The band of the bend of OH bonded to two Zn (mixed with the bend of OH bonded to Ga; the higher in wavenumber of 2 such; one mode per cell) at the reacting site before the step O-H* + O-SiH2(NHtBu)* → (O)2SiH2* + tBuNH2 (earlier: SiH2(NHtBu)2 binds at O-H and loses NHtBu as tBuNH2) on amorphous InGaZnO4 surface with 6.9 OH groups per nm² (cell covering 1.2 square nanometres) was studied in DFT-PBEsol (remark: not checked against measurements; one small patch, and a learned potential made the glass), where its out-of-plane IR intensity per cell equals 0.0 km/mol.
An O atom (bonded to 2 Si of the surface; one of 3 alike) of reacted O3 (split into 3 × O (on Si)) on buckled-dimer Si0.5Ge0.5(100)p(2×2) surface without adsorbates (at a coverage of 0.82/nm²) was studied in r2SCAN ΔSCF on r2SCAN+rVV10 geometries (remark: one random arrangement of the alloy; other products may be lower), where its binding energy Eb of the oxygen 1s level with respect to the vacuum level of the surface without adsorbates (calibrated to one measured line) equals 536.09 eV.
Within PBEsol on HSE06 geometries, a magnesium-for-zinc substitution complexed with a lithium-for-zinc substitution (Mg_Zn–Li_Zn) in ZnO (charge 0, spin 1/2, about Cs symmetry, nucleus: Zn with 4 O at 1.93 to 2.02 Å, 2.02 Å from the atom with the most spin) (remark: another electronic state than HSE06's; the isotropic part lacks core polarization) is found to have an a_iso(⁶⁷Zn) of -9.55 MHz and a ⁶⁷Zn dipolar hyperfine coupling T (A∥ = a_iso + 2T) of 2.16 MHz.
The reaction S (adatom) + Si (top layer) → S (top layer) + Si (adatom) (an adatom's exchange into the top layer) on clean Si(001)-(2×1) under −1.5% biaxial strain (cell cross-section 2.29 nm² parallel to the surface) was studied in rev-vdW-DF2//r2SCAN+rVV10 (remark: not checked against measurements; a bare dimer is flat rather than buckled in some state), where its reaction barrier, largest energy increase from a minimum to a saddle equals 1.66 eV and its reverse activation barrier, largest minimum-to-saddle rise equals 0.99 eV.
Within PBEsol on HSE06 geometries, an iron-for-silicon substitution (Fe_Si) in zinc-blende SiC (3C polytype, charge 0, spin 2, about C3v symmetry, nucleus: Si with 4 C at 1.88 to 1.90 Å, 3.09 Å from the atom with the most spin, mean of 3 alike) (remark: may be spin-contaminated; the isotropic part lacks core polarization) is found to have a Fermi-contact hyperfine coupling a for silicon-29 of -7.46 MHz and a ²⁹Si anisotropic HFCC A_aniso (A∥ = A_iso + 2A_aniso) of -0.83 MHz.
Within r2SCAN+rVV10, the band of the symmetric Mo-C stretch of C bonded to Co, three Mo and O (mixed with the skeletal bend at C bonded to Co, three Mo and O; one mode per cell) at the reacting site after the step CoCp(CO)2 → Co(C5H5)(CO)* + CO* on uncovered (110) face of molybdenum (cell covering 1.1 square nanometres) (remark: the product may have lower forms) is found to have a mean length of the bonds involved in the stretch of 2.192 Å, a Cartesian harmonic force constant k coupling the two atoms along their bond of 5.1 eV/Å² and a relative contribution of the named vibration to the band of 25 %.
As on Ga's site next to Sn on Ga's site in zinc-blende GaAs (F-43m) (charge 0, spin 1/2, about Cs symmetry, nucleus: Sn with 4 As at 2.57 to 2.61 Å, part of the defect, 4.87 Å from the atom with the most spin) was studied in DFT-HSE06 (remark: rough, as it's sensitive to the k-mesh; the isotropic part lacks core polarization), where its isotropic ¹¹⁹Sn hyperfine coupling constant A_iso equals 4.49 MHz and its anisotropic ¹¹⁹Sn hyperfine coupling constant b (A∥ = a + 2b) equals -2.56 MHz.
Within PBEsol on rescaled r2SCAN geometries, the C-P pair (interstitial C and P on Ru's site) in Ru (P63/mmc) (96-site supercell) (remark: not checked against measurements; the interaction reaches far, so further shells and periodic images may matter) is found to have an E_bind for the most energetically favourable geometry found (positive if bound) of 0.313 eV.